DFT results

[HSE06] monoclinic HfO₂, F at the O position, at the 4e position, surrounded by 3 hafnium and 1 oxygen atoms averaging 2.19 Å away: closest fluorine–hafnium distance, charge state 0 = 2.18 Å, off-centre displacement of the F atom at charge 0 = 0.06 Å, closest fluorine–hafnium distance, charge state -1 = 2.11 Å, off-centre displacement of the F atom at charge -1 = 0.27 Å